In-Zn-O in the amorphous phase (In:Zn at. ratio 1:2), O atom (neighbours Zn at 1.92 Å (which has 4 O), Zn at 1.93 Å (4 O), In at 2.25 Å (5 O), In at 2.58 Å (6 O)), melt-quench model no. 4, without defects, 1 eV smearing, energy calibration from the experimental ZnO peak position / r2SCAN with half a core hole (remark: not checked against measurements; a learned potential made the glass) / absolute height of the 1st of 3 peaks in the oxygen K-edge absorption spectrum 0.97 Mb / O K-edge absorption cross section at the 2nd of 3 peaks 0.65 Mb / O K-edge absorption cross section at the 3rd of 3 peaks 0.58 Mb